## SnTiS2Se2 in Imm2, #44, (110) facet, slab thickness = 10.2 Å
PBEsol results
calculated lowest direct band-gap energy E_dir: 0.478 eV